{"compound": "amorphous oxide with a metal composition of In:Ga:Zn = 2:1:1", "system": "O atom (bonded to 2 In and 1 Zn at 1.86 to 2.12 Å), non-defective cell, melt-quench realization 6", "method": "r²SCAN", "remark": "such values missed their lab check; a learned potential made the glass", "oxygen-17 quadrupolar coupling C_Q [MHz]": 3.10, "EFG asymmetry parameter η": 0.29}
{"compound": "gas-phase reaction SnH3(OH) → SnH2(OH) + H", "method": "a collision-limit estimate on r2SCAN-D4//PBE0-D3(BJ)", "remark": "not checked against measurements", "log10(k∞,max/s⁻¹) at 200 °C": -16.0, "log10(k∞,max/s⁻¹) at 300 °C": -10.2, "log10(k∞,max/s⁻¹) at 400 °C": -6.2}
{"compound": "amorphous In-Ga-Zn oxide (In:Ga:Zn = 1:1:2)", "system": "Zn atom (neighbours O at 1.89, 1.91 and 1.98 Å; H at 1.67 Å; nearest metal Zn at 3.06 Å; 1.67 Å from the defect) at interstitial H (charge -1; as H on metal; nearest metals Zn at 1.7 Å, In at 1.9 Å, Zn at 2.7 Å, Ga at 2.9 Å and Zn at 3.4 Å)", "method": "r²SCAN", "remark": "not checked against measurements; a learned potential made the glass; usually not the lowest form at this charge; includes a lasting rearrangement of the glass; without the cell's charged background, about 0.2 eV higher per unit of positive charge; with the core hole its sign may differ", "initial-state chemical shift of the Zn 1s binding energy from its mean in the defect-free film [eV]": 0.33, "initial-state contribution to the Zn 1s binding energy shift, referenced to the same atom with no defect present [eV]": 0.25}
{"compound": "oxidative addition W(CO)5(g) + H2O(g) → WH(OH)(CO)5(g)", "method": "ωB97M-V//ωB97X-D3(BJ)", "remark": "this method missed its lab check on activation energies", "activation enthalpy at 298 K relative to the separated reactants on the singlet surface [kJ/mol]": 76.1}